Relaxed structures from a DFT study of N on O's site near the interface of SiO2 on the polar faces of GaN

They can include metastable forms and reference structures, such as a clean host or a free molecule. Learned potentials proposed many of the starting structures, and made any amorphous part.

A periodic cell (Ga79H6N76O72Si33, charge +2, net moment 1 μB), relaxed in HSE06:
266
Lattice="11.4786 0 0 -0.4415 11.4701 0 0.483 -0.349 25.1699" pbc="T T T"
N 2.292 8.87 0.447
N 8.442 7.223 0.525
N 4.583 11.137 0.616
N 9.373 4.2 0.713
N 3.215 5.75 0.72
N 0.109 6.497 0.727
N 5.398 8.035 0.698
N 6.236 4.897 0.752
N 10.7 9.583 0.839
N 1.881 0.477 0.86
N 10.306 1.206 0.922
N 7.19 1.943 0.91
N 1.004 3.483 0.861
N 7.709 10.374 0.869
N 4.104 2.736 0.972
Ga 10.244 7.753 1.245
Ga 4.062 9.371 1.212
Ga 8.002 5.447 1.259
Ga 1.874 7.082 1.252
Ga 7.185 8.568 1.325
Ga 1.02 10.107 1.315
Ga 6.746 0.133 1.387
Ga 3.709 0.9 1.35
Ga 8.97 2.448 1.437
Ga 2.759 4.011 1.429
Ga 11.116 4.754 1.357
Ga 4.99 6.222 1.362
Ga 0.556 1.719 1.502
Ga 5.872 3.202 1.522
Ga 9.446 10.909 1.497
N 1.899 7.066 3.244
N 10.248 7.794 3.245
N 4.089 9.337 3.226
N 3.675 0.905 3.343
N 11.147 4.736 3.326
N 8.058 5.508 3.261
N 4.986 6.274 3.312
N 7.186 8.554 3.289
N 1.02 10.089 3.289
N 6.75 0.138 3.361
N 0.581 1.691 3.433
N 8.951 2.448 3.399
N 5.869 3.201 3.442
N 2.768 3.99 3.372
N 9.414 10.863 3.43
Ga 9.374 4.25 3.948
Ga 3.214 5.788 3.922
Ga 0.122 6.54 3.873
Ga 8.505 7.275 3.916
Ga 5.409 8.067 3.906
Ga 2.348 8.832 3.915
Ga 10.74 9.558 3.931
Ga 4.542 11.095 3.949
Ga 1.912 0.393 3.962
Ga 10.288 1.186 4.02
Ga 7.193 1.916 4.007
Ga 4.087 2.692 3.991
Ga 1.002 3.488 3.986
Ga 6.312 5.008 3.958
Ga 7.634 10.332 3.962
N 1.907 0.397 5.939
N 1.01 3.472 5.934
N 9.378 4.241 5.913
N 6.306 5.003 5.916
N 3.235 5.777 5.877
N 0.138 6.54 5.855
N 8.512 7.286 5.896
N 5.427 8.065 5.9
N 2.358 8.843 5.893
N 10.75 9.577 5.899
N 7.642 10.337 5.943
N 4.554 11.102 5.932
N 10.297 1.173 5.989
N 7.189 1.923 5.961
N 4.095 2.698 5.957
Ga 3.67 0.904 6.547
Ga 8.951 2.454 6.545
Ga 5.873 3.222 6.547
Ga 2.775 4.008 6.517
Ga 11.155 4.755 6.481
Ga 8.057 5.508 6.543
Ga 4.99 6.276 6.528
Ga 1.915 7.049 6.473
Ga 10.287 7.803 6.494
Ga 7.194 8.553 6.531
Ga 1.02 10.088 6.549
Ga 9.425 10.833 6.53
Ga 6.757 0.142 6.551
Ga 0.602 1.686 6.553
Ga 4.114 9.329 6.556
N 11.152 4.749 8.43
N 1.949 7.056 8.412
N 6.776 0.14 8.544
N 3.683 0.901 8.528
N 8.946 2.437 8.505
N 5.876 3.218 8.518
N 2.765 4.025 8.467
N 8.042 5.498 8.511
N 5.009 6.27 8.501
N 10.292 7.815 8.454
N 7.211 8.559 8.54
N 1.016 10.095 8.545
N 9.435 10.821 8.525
N 0.622 1.683 8.557
N 4.136 9.339 8.566
Ga 10.289 1.164 9.041
Ga 0.18 6.541 8.969
Ga 4.075 2.738 9.052
Ga 1.011 3.529 9.08
Ga 9.397 4.237 9.075
Ga 3.239 5.791 9.137
Ga 8.557 7.259 9.092
Ga 5.45 8.019 9.13
Ga 2.336 8.8 9.114
Ga 7.669 10.348 9.068
Ga 1.944 0.383 9.165
Ga 7.181 1.934 9.156
Ga 6.282 4.99 9.203
Ga 10.749 9.546 9.192
Ga 4.58 11.141 9.16
N 0.247 6.554 10.843
N 10.308 1.154 10.985
N 4.02 2.768 10.95
N 9.393 4.231 11.01
N 7.163 1.901 11.136
N 0.952 3.543 11.096
N 3.263 5.807 11.064
N 8.566 7.243 11.053
N 2.371 8.822 11.075
O 7.736 10.328 11.104
N 6.236 4.964 11.233
N 5.478 8.052 11.172
N 10.762 9.501 11.236
N 4.589 11.151 11.22
N 1.954 0.418 11.278
Ga 0.58 1.729 11.385
Ga 4.119 9.334 11.444
Ga 8.972 2.459 11.61
Ga 11.114 4.891 11.575
Ga 7.269 8.491 11.602
Ga 3.755 1.067 11.738
Ga 5.758 3.132 11.699
Ga 2.756 4.055 11.739
Ga 8.049 5.44 11.719
Ga 10.375 7.603 11.655
Ga 1.913 7.012 11.766
Ga 9.573 10.903 11.781
Ga 1.083 10.032 11.889
Ga 6.746 0.222 12.03
Ga 4.923 6.263 11.962
O 10.61 6.093 13.04
O 4.933 2.011 13.223
H 2.708 4.002 13.262
H 1.71 6.936 13.28
O 9.096 2.336 13.381
O 10.098 -0.142 13.536
O 8.16 5.436 13.507
N 7.777 8.597 13.539
O 1.276 9.714 13.646
O 4.779 6.515 13.772
Si 9.564 5.669 14.241
N 7.729 9.473 14.283
Si 9.569 1.166 14.355
Si 6.798 11.078 14.38
Si 4.854 2.561 14.794
O 6.036 3.675 14.854
O 3.217 8.277 14.874
O 10.047 4.362 15.021
Si 2.181 9.529 14.953
O 8.225 0.608 15.126
Si 3.909 6.819 15.115
O 3.092 10.89 15.052
O 3.409 3.128 15.18
O 2.748 5.677 15.295
O 9.562 6.916 15.277
O 5.623 10.483 15.277
O 10.631 1.789 15.391
O 0.913 3.694 15.675
O 5.166 1.345 15.801
Si 10.851 3.312 15.944
Si 2.424 4.207 15.895
Si 4.797 -0.217 15.984
O 7.361 5.825 16.009
Si 6.738 4.325 16.177
O 1.332 9.406 16.292
O 4.766 6.863 16.528
Si 8.491 6.91 16.485
O 7.831 3.287 16.729
O 8.054 8.448 16.76
O 10.346 9.83 16.888
O 5.548 4.489 17.258
O 10.287 3.353 17.473
O 2.631 4.207 17.465
Si 0.342 9.539 17.539
O 4.16 10.813 17.498
Si 8.892 9.591 17.564
O 7.948 10.891 17.708
Si 5.231 5.978 17.845
O 9.107 6.394 17.88
Si 8.763 3.181 18.063
O 0.392 8.136 18.352
O 0.804 10.767 18.506
O 6.587 6.42 18.663
O 8.534 1.774 18.799
Si 2.722 4.891 18.912
O 4.03 5.859 18.911
Si 7.933 0.294 19.017
Si 4.813 -0.182 19.051
O 8.295 4.326 19.119
Si 8.104 5.938 19.082
O 9.285 9.169 19.07
O 6.346 0.28 19.169
O 1.417 5.793 19.208
O 3.922 1.146 19.273
Si 0.924 7.277 19.621
O 2.871 3.644 19.901
Si 1.127 -0.149 20.041
O 3.974 10.026 19.997
O 2.208 8.038 20.23
O 1.582 1.392 20.251
Si 3.061 2.093 20.278
Si 9.369 10.098 20.403
O 8.088 11.076 20.361
O 8.563 6.608 20.464
O 10.635 11.09 20.487
O 11.189 7.102 20.694
Si 2.811 9.362 20.931
O 1.63 10.459 21.021
Si 9.724 7.352 21.319
O 9.438 8.939 21.51
O 3.89 2.183 21.659
O 5.331 0.064 22.329
O 3.204 8.929 22.449
Si 4.793 1.495 22.793
O 9.617 6.752 22.84
O 5.695 8.981 23.422
O 4.923 4.523 23.491
O 1.111 7.655 23.536
O 9.767 2.239 23.638
O 5.999 2.267 23.559
O 11.048 4.603 23.555
O 2.323 5.051 23.57
O 8.352 4.427 23.658
O 6.947 6.577 23.669
O 7.773 -0.235 23.835
O 1.107 1.191 23.754
O 4.247 6.943 23.823
Si 2.281 8.704 23.782
Ga 5.587 10.725 23.769
Ga 0.758 5.902 23.926
O 8.284 8.645 23.863
O 1.645 10.207 23.886
O 9.892 10.657 23.855
O 3.685 1.043 23.956
Ga 6.589 4.018 23.955
Si 8.498 7.059 23.958
Ga 10.842 0.9 24.108
Si 9.781 3.779 24.054
Si 3.769 5.404 24.089
Si 5.715 7.58 24.094
Si 2.303 0.285 24.268
Si 8.427 10.178 24.268
H 1.495 3.074 25.009
H 11.126 9.361 24.994
H 7.651 1.556 25.055
H 4.672 2.399 25.127

A periodic cell (Ga79H6N76O72Si33, charge +2, net moment 1 μB), relaxed in HSE06:
266
Lattice="11.4786 0 0 -0.4415 11.4701 0 0.483 -0.349 25.1699" pbc="T T T"
N 2.297 8.879 0.445
N 8.445 7.235 0.531
N 4.586 11.148 0.62
N 9.374 4.213 0.716
N 3.216 5.762 0.727
N 0.11 6.509 0.731
N 5.401 8.044 0.703
N 6.238 4.908 0.753
N 10.704 9.596 0.84
N 1.886 0.491 0.855
N 10.307 1.218 0.924
N 7.192 1.955 0.912
N 1.005 3.497 0.863
N 7.712 10.384 0.871
N 4.106 2.748 0.973
Ga 4.065 9.382 1.214
Ga 8.003 5.459 1.263
Ga 1.875 7.094 1.256
Ga 10.247 7.766 1.25
Ga 7.187 8.579 1.331
Ga 1.026 10.12 1.312
Ga 6.75 0.145 1.39
Ga 3.712 0.913 1.354
Ga 8.972 2.461 1.44
Ga 2.76 4.023 1.434
Ga 11.117 4.767 1.362
Ga 4.992 6.232 1.368
Ga 0.559 1.731 1.5
Ga 5.873 3.215 1.525
Ga 9.449 10.921 1.499
N 1.898 7.08 3.249
N 4.09 9.35 3.228
N 3.676 0.921 3.345
N 11.146 4.752 3.33
N 8.058 5.523 3.265
N 4.987 6.288 3.318
N 10.248 7.808 3.25
N 7.187 8.568 3.294
N 1.021 10.103 3.288
N 6.751 0.152 3.363
N 0.582 1.707 3.432
N 8.951 2.465 3.402
N 5.869 3.218 3.446
N 2.768 4.005 3.377
N 9.415 10.878 3.433
Ga 3.214 5.803 3.928
Ga 0.121 6.554 3.881
Ga 8.505 7.289 3.923
Ga 5.409 8.081 3.911
Ga 2.348 8.846 3.917
Ga 10.741 9.572 3.933
Ga 1.912 0.409 3.961
Ga 10.288 1.203 4.021
Ga 7.193 1.932 4.008
Ga 4.087 2.708 3.995
Ga 1.001 3.504 3.989
Ga 9.374 4.267 3.955
Ga 6.314 5.024 3.967
Ga 7.635 10.347 3.966
Ga 4.542 11.109 3.951
N 1.905 0.415 5.936
N 1.006 3.493 5.937
N 9.376 4.263 5.92
N 6.309 5.024 5.927
N 3.234 5.795 5.883
N 0.135 6.555 5.864
N 8.509 7.302 5.903
N 5.428 8.082 5.905
N 2.358 8.858 5.894
N 10.75 9.591 5.901
N 7.642 10.354 5.946
N 4.553 11.118 5.933
N 10.295 1.194 5.989
N 7.186 1.942 5.962
N 4.093 2.717 5.961
Ga 6.756 0.161 6.55
Ga 3.668 0.921 6.546
Ga 8.948 2.477 6.544
Ga 2.771 4.026 6.521
Ga 11.151 4.771 6.497
Ga 4.989 6.295 6.537
Ga 1.911 7.065 6.48
Ga 10.282 7.818 6.502
Ga 7.194 8.57 6.539
Ga 1.021 10.106 6.545
Ga 9.426 10.852 6.529
Ga 0.602 1.704 6.553
Ga 5.872 3.241 6.551
Ga 8.059 5.529 6.563
Ga 4.114 9.346 6.558
N 1.94 7.071 8.42
N 6.774 0.162 8.54
N 3.679 0.92 8.527
N 8.937 2.465 8.502
N 5.873 3.241 8.522
N 2.759 4.045 8.471
N 11.144 4.764 8.451
N 8.045 5.524 8.54
N 5.006 6.293 8.513
N 10.28 7.829 8.463
N 7.209 8.582 8.549
N 1.02 10.114 8.536
N 9.44 10.845 8.52
N 0.623 1.705 8.553
N 4.134 9.356 8.568
Ga 10.285 1.197 9.028
Ga 4.07 2.758 9.049
Ga 0.17 6.56 8.985
Ga 1.009 3.544 9.094
Ga 9.39 4.25 9.106
Ga 3.234 5.809 9.145
Ga 8.548 7.29 9.129
Ga 5.45 8.043 9.141
Ga 2.332 8.818 9.113
Ga 7.673 10.375 9.064
Ga 1.938 0.402 9.165
Ga 7.178 1.954 9.155
Ga 6.279 5.011 9.212
Ga 10.756 9.561 9.18
Ga 4.578 11.16 9.155
N 4.012 2.787 10.946
N 0.226 6.578 10.859
N 10.295 1.201 10.96
N 7.15 1.925 11.131
N 0.949 3.556 11.117
N 9.38 4.237 11.057
N 3.256 5.822 11.073
N 8.541 7.289 11.115
N 2.364 8.836 11.07
O 7.757 10.368 11.08
N 6.232 4.986 11.242
N 5.474 8.083 11.193
N 10.78 9.512 11.202
N 4.582 11.17 11.21
N 1.947 0.434 11.275
Ga 0.569 1.738 11.407
Ga 4.105 9.358 11.44
Ga 11.114 4.91 11.588
Ga 7.251 8.559 11.642
Ga 3.747 1.083 11.725
Ga 8.954 2.459 11.657
Ga 5.749 3.152 11.688
Ga 8.036 5.468 11.745
Ga 10.363 7.637 11.695
Ga 9.613 10.93 11.717
Ga 2.755 4.068 11.75
Ga 1.904 7.031 11.768
Ga 1.078 10.051 11.892
Ga 6.727 0.26 12.03
Ga 4.918 6.282 11.966
O 10.621 6.097 13.058
O 4.945 1.992 13.196
H 2.748 3.981 13.275
H 1.714 6.93 13.283
O 10.469 -0.064 13.419
O 8.923 2.11 13.419
O 8.16 5.471 13.535
N 7.689 9.206 13.581
O 1.322 9.684 13.633
O 4.801 6.502 13.78
N 8.786 8.909 13.863
Si 9.587 5.63 14.249
Si 9.661 1.011 14.323
Si 6.843 10.842 14.27
Si 4.894 2.483 14.784
O 6.032 3.644 14.862
O 10.07 4.256 14.913
O 3.18 8.189 14.918
O 8.459 0.128 15.029
Si 2.201 9.484 14.952
O 3.176 10.801 15.035
Si 3.916 6.753 15.122
O 3.442 2.993 15.233
O 5.699 10.296 15.233
O 2.797 5.565 15.269
O 10.611 1.724 15.403
O 9.62 6.807 15.353
O 0.929 3.612 15.641
O 5.309 1.223 15.702
Si 10.858 3.254 15.907
Si 2.446 4.109 15.886
Si 4.463 11.142 15.94
O 7.367 5.788 16.041
Si 6.737 4.286 16.186
O 1.323 9.422 16.278
O 4.769 6.804 16.537
Si 8.494 6.881 16.506
O 7.832 3.236 16.714
O 8.073 8.444 16.678
O 10.337 9.848 16.895
O 5.557 4.439 17.279
O 10.289 3.355 17.431
O 2.608 4.157 17.46
Si 0.337 9.54 17.528
Si 8.872 9.584 17.539
O 4.26 10.773 17.473
O 7.905 10.866 17.71
Si 5.225 5.927 17.86
O 9.085 6.422 17.925
Si 8.776 3.155 18.044
O 0.383 8.135 18.34
O 0.82 10.761 18.493
O 6.568 6.382 18.691
O 8.566 1.748 18.785
Si 2.696 4.857 18.9
O 4.013 5.812 18.91
Si 4.824 -0.195 19.03
Si 7.928 0.283 19.021
O 9.241 9.138 19.045
O 8.301 4.301 19.094
Si 8.089 5.912 19.106
O 6.341 0.309 19.199
O 3.895 1.115 19.223
O 1.399 5.777 19.18
Si 0.917 7.263 19.603
O 2.838 3.614 19.896
Si 1.125 -0.176 20.032
O 3.968 10.016 19.975
O 2.209 8.014 20.209
O 1.578 1.361 20.259
Si 3.056 2.063 20.255
Si 9.354 10.066 20.379
O 8.083 11.057 20.359
O 8.553 6.557 20.498
O 10.627 11.05 20.451
O 11.183 7.085 20.679
Si 2.811 9.34 20.913
O 1.62 10.425 21.01
Si 9.723 7.328 21.321
O 9.427 8.914 21.49
O 3.916 2.161 21.616
O 5.325 0.054 22.34
O 3.206 8.909 22.43
Si 4.801 1.498 22.78
O 9.63 6.755 22.853
O 5.697 8.987 23.43
O 6.012 2.273 23.537
O 4.92 4.52 23.502
O 1.109 7.669 23.54
O 9.769 2.248 23.642
O 11.054 4.609 23.559
O 2.323 5.065 23.576
O 8.354 4.434 23.659
O 6.954 6.586 23.674
O 7.777 -0.225 23.838
O 1.107 1.196 23.751
O 4.255 6.946 23.826
Si 2.29 8.711 23.774
Ga 5.592 10.731 23.78
O 3.682 1.08 23.946
Ga 0.757 5.915 23.93
O 8.291 8.655 23.861
O 1.677 10.223 23.874
O 9.896 10.665 23.854
Ga 6.591 4.022 23.954
Si 8.504 7.07 23.964
Ga 10.844 0.908 24.11
Si 9.784 3.788 24.058
Si 3.771 5.412 24.096
Si 5.72 7.586 24.1
Si 2.312 0.302 24.262
Si 8.431 10.187 24.269
H 1.497 3.092 25.01
H 11.127 9.37 24.995
H 7.654 1.568 25.058
H 4.666 2.411 25.127

A periodic cell (Ga79H6N76O72Si33, net moment 1 μB), relaxed in HSE06:
266
Lattice="11.4786 0 0 -0.4415 11.4701 0 0.483 -0.349 25.1699" pbc="T T T"
N 2.305 8.861 0.449
N 8.459 7.217 0.514
N 4.593 11.126 0.617
N 9.382 4.196 0.708
N 3.225 5.744 0.723
N 0.12 6.492 0.727
N 5.411 8.024 0.698
N 6.248 4.892 0.753
N 10.71 9.575 0.834
N 1.89 0.471 0.859
N 10.312 1.201 0.915
N 7.196 1.937 0.909
N 1.01 3.479 0.858
N 7.719 10.365 0.858
N 4.11 2.731 0.975
Ga 4.073 9.36 1.228
Ga 8.013 5.445 1.269
Ga 1.882 7.073 1.272
Ga 10.255 7.747 1.26
Ga 7.199 8.558 1.331
Ga 1.029 10.099 1.324
Ga 6.757 0.125 1.396
Ga 3.718 0.894 1.363
Ga 8.976 2.444 1.444
Ga 2.764 4.006 1.441
Ga 11.123 4.75 1.369
Ga 4.998 6.214 1.377
Ga 0.563 1.714 1.506
Ga 5.878 3.197 1.532
Ga 9.454 10.901 1.499
N 10.249 7.783 3.247
N 4.09 9.326 3.226
N 3.677 0.898 3.34
N 11.145 4.731 3.324
N 8.057 5.504 3.258
N 4.985 6.264 3.316
N 1.898 7.055 3.253
N 7.188 8.543 3.283
N 1.021 10.077 3.285
N 6.75 0.128 3.353
N 0.581 1.685 3.425
N 8.95 2.446 3.394
N 5.866 3.199 3.443
N 2.765 3.986 3.373
N 9.416 10.853 3.421
Ga 3.215 5.778 3.95
Ga 0.119 6.53 3.905
Ga 8.505 7.268 3.937
Ga 5.412 8.057 3.925
Ga 2.347 8.823 3.933
Ga 10.741 9.548 3.948
Ga 1.91 0.384 3.968
Ga 10.287 1.177 4.027
Ga 7.189 1.908 4.013
Ga 4.082 2.687 4.005
Ga 0.998 3.482 3.999
Ga 9.373 4.248 3.964
Ga 6.314 5.005 3.981
Ga 7.635 10.322 3.973
Ga 4.542 11.086 3.965
N 1.894 0.383 5.92
N 7.173 1.917 5.947
N 0.997 3.465 5.929
N 9.37 4.247 5.913
N 6.303 5.004 5.926
N 3.227 5.765 5.894
N 0.126 6.524 5.876
N 8.505 7.279 5.899
N 5.424 8.052 5.896
N 2.35 8.83 5.894
N 10.747 9.559 5.899
N 7.635 10.325 5.926
N 4.545 11.091 5.927
N 10.285 1.165 5.972
N 4.076 2.695 5.955
Ga 8.938 2.454 6.536
Ga 11.146 4.734 6.528
Ga 1.905 7.039 6.502
Ga 10.27 7.792 6.533
Ga 9.413 10.819 6.544
Ga 6.756 0.129 6.568
Ga 3.651 0.894 6.555
Ga 0.594 1.674 6.564
Ga 5.857 3.218 6.555
Ga 2.749 3.997 6.555
Ga 8.052 5.51 6.587
Ga 4.983 6.273 6.569
Ga 7.187 8.548 6.567
Ga 4.111 9.312 6.573
Ga 1.014 10.082 6.572
N 1.928 7.042 8.429
N 6.765 0.133 8.524
N 3.644 0.897 8.506
N 0.608 1.665 8.52
N 8.92 2.45 8.463
N 5.845 3.224 8.502
N 2.718 4.007 8.494
N 11.14 4.712 8.47
N 8.031 5.504 8.548
N 4.989 6.268 8.53
N 10.265 7.795 8.484
N 7.198 8.554 8.529
N 4.127 9.312 8.548
N 1.016 10.089 8.547
N 9.434 10.806 8.494
Ga 10.268 1.169 9.006
Ga 0.159 6.516 8.995
Ga 7.164 1.943 9.128
Ga 4.05 2.725 9.058
Ga 9.371 4.218 9.122
Ga 2.332 8.792 9.136
Ga 4.548 11.129 9.123
Ga 1.907 0.391 9.221
Ga 0.975 3.457 9.18
Ga 6.264 4.981 9.235
Ga 3.215 5.77 9.172
Ga 8.513 7.278 9.186
Ga 5.463 8.02 9.197
Ga 10.748 9.539 9.2
Ga 7.674 10.335 9.167
N 10.235 1.183 10.883
N 3.986 2.755 10.941
N 0.222 6.517 10.86
N 7.123 1.949 11.076
N 9.355 4.203 11.059
N 3.225 5.763 11.095
N 2.37 8.798 11.084
N 7.743 10.363 11.116
N 4.537 11.145 11.109
N 0.895 3.428 11.201
N 6.215 4.952 11.249
N 8.512 7.261 11.151
N 5.481 8.044 11.213
N 10.791 9.483 11.241
N 1.93 0.403 11.276
Ga 4.127 9.334 11.454
Ga 8.921 2.413 11.65
Ga 11.1 4.841 11.597
Ga 6.802 0.152 11.703
Ga 3.747 1.044 11.725
Ga 0.437 1.572 11.687
Ga 5.719 3.116 11.717
Ga 10.344 7.59 11.654
Ga 9.542 10.908 11.659
Ga 2.714 3.996 11.779
Ga 8.02 5.449 11.761
Ga 1.891 6.997 11.774
Ga 7.268 8.6 11.891
Ga 1.095 10.031 11.914
Ga 4.911 6.264 11.952
O 10.622 6.043 13.048
O 10.97 0.336 13.167
O 4.871 2.064 13.204
H 2.719 3.936 13.309
H 1.672 6.94 13.288
O 8.957 1.998 13.414
O 6.643 -0.124 13.455
O 8.185 5.301 13.55
O 1.476 9.774 13.661
O 4.784 6.4 13.778
N 7.433 8.853 13.756
Si 9.842 0.941 14.232
Si 9.6 5.582 14.239
Si 7.059 10.41 14.433
O 8.513 11.129 14.719
Si 4.94 2.442 14.806
O 6.047 3.643 14.88
O 3.157 8.086 14.921
O 10.134 4.253 14.962
Si 2.376 9.499 14.951
O 3.533 10.647 14.979
Si 3.924 6.678 15.116
O 3.491 2.933 15.322
O 2.807 5.497 15.311
O 9.622 6.821 15.28
O 10.592 1.686 15.451
O 5.392 1.221 15.748
O 0.97 3.518 15.69
O 6.089 10.292 15.734
Si 10.885 3.211 15.932
Si 2.479 4.04 15.928
O 7.365 5.837 16.031
Si 4.709 11.107 15.996
Si 6.77 4.314 16.168
O 1.52 9.569 16.305
Si 8.516 6.938 16.438
O 4.781 6.777 16.53
O 7.893 3.294 16.709
O 8.187 8.508 16.695
O 10.496 9.858 16.863
O 5.62 4.442 17.305
O 10.337 3.34 17.467
O 2.618 4.132 17.511
Si 0.487 9.585 17.516
Si 9.024 9.638 17.507
O 4.217 10.82 17.505
O 8.117 10.964 17.692
Si 5.268 5.934 17.851
O 9.112 6.446 17.86
Si 8.81 3.198 18.048
O 0.53 8.16 18.306
O 0.895 10.788 18.539
O 6.6 6.425 18.683
O 8.562 1.814 18.823
Si 2.749 4.868 18.922
O 4.062 5.822 18.914
Si 4.88 -0.185 19.038
Si 8.013 0.309 18.997
O 9.392 9.202 19.027
O 8.351 4.354 19.096
Si 8.132 5.963 19.057
O 6.426 0.251 19.154
O 1.46 5.798 19.22
O 4.006 1.154 19.303
Si 0.989 7.296 19.601
O 2.913 3.651 19.95
O 4.03 10.037 20.013
Si 1.197 -0.141 20.067
O 2.263 8.043 20.249
O 1.652 1.397 20.281
Si 3.13 2.097 20.295
O 8.161 11.086 20.344
O 8.599 6.623 20.446
Si 9.439 10.109 20.373
O 10.703 11.101 20.506
O 11.226 7.138 20.651
Si 2.871 9.369 20.945
O 1.689 10.464 21.053
Si 9.762 7.365 21.293
O 9.474 8.95 21.482
O 3.951 2.197 21.679
O 5.354 0.053 22.351
O 3.245 8.928 22.469
Si 4.827 1.486 22.815
O 9.645 6.759 22.816
O 5.728 8.967 23.425
O 4.936 4.505 23.502
O 1.138 7.648 23.526
O 9.795 2.242 23.624
O 6.032 2.256 23.583
O 8.368 4.421 23.648
O 11.06 4.609 23.552
O 2.339 5.046 23.571
O 1.123 1.182 23.749
O 6.973 6.573 23.665
O 7.789 -0.242 23.826
O 4.273 6.927 23.82
O 8.317 8.642 23.843
Si 2.304 8.7 23.79
Ga 5.604 10.707 23.791
O 9.908 10.657 23.846
Ga 0.776 5.9 23.937
Si 8.527 7.057 23.944
O 1.663 10.201 23.885
O 3.699 1.04 23.959
Ga 6.607 4.015 23.971
Ga 10.857 0.898 24.111
Si 9.797 3.779 24.055
Si 3.785 5.394 24.097
Si 5.737 7.567 24.1
Si 2.318 0.279 24.271
Si 8.444 10.173 24.261
H 1.503 3.073 25.007
H 11.138 9.349 24.99
H 7.65 1.552 25.055
H 4.675 2.397 25.131
